Task: estimate the r2SCAN+rVV10 result for monoclinic ordered Mg1.5Zn0.5OS (space group C2).
Answer: calculated band-gap energy 2.9 eV

Task: estimate the DFT (LDA) result for tetragonal RbIn4I5 (space group I4/m) (+1.5% biaxial strain in the (001) plane).
Answer: cell volume per atom 40 Å³/atom

Task: estimate the PET-MAD-S 1.6 (machine-learned potential) result for vacancy-ordered double perovskite rubidium hexabromoplatinate(IV) (space group Fm-3m).
Answer: cell volume per atom 32 Å³/atom

Q: What does vdW-DF give for trigonal Au2CuAl3 (space group P-3m1)?
A: The density of states N(E) averaged over approximately E_F ± 0.2 eV is 0.303 states/eV per atom.

Task: estimate the PBEsol+D3(BJ) result for tetragonal LaAgMg4In (space group P4/mmm).
Answer: density of states N(E) averaged over approximately E_F ± 0.4 eV 0.500 states/eV per atom

Q: What does rVV10 give for trigonal HfRuI6 (space group P-31m) (-0.75% biaxial strain in the (0001) plane) (remark: without LO-TO splitting)?
A: The maximum zone-center phonon frequency (no LO-TO splitting) is 187 cm^-1.

Q: What does r2SCAN-L give for trigonal ordered Nb0.5Ta0.5S1.5Se0.5 (space group P3m1)?
A: The density of states N(E) averaged over approximately E_F ± 0.2 eV is 0.604 states/eV per atom.

Q: What does HSEsol give for orthorhombic ZrNbWPd (space group Immm) (+2% uniaxial strain along [010])?
A: The cell volume per atom is 17 Å³/atom.

Q: What does PET-OMat-S (machine-learned potential) give for cubic HgAl2 (space group Fm-3m)?
A: The heat of formation is 0.2 eV/atom.

Q: What does DFT (r2SCAN) give for rhombohedral BaPdAlIn (space group R3m)?
A: The cell volume per atom is 27 Å³/atom.

Q: What does DFT-PBEsol give for orthorhombic Rb2PdSe2 (space group Immm) (remark: without LO-TO splitting)?
A: The maximum zone-center phonon frequency (no LO-TO splitting) is 234 cm^-1.

Task: estimate the WC result for CsYIn2Br6 (space group R3) (on the lattice of CsLaIn2Br6).
Answer: calculated band-gap energy 3.0 eV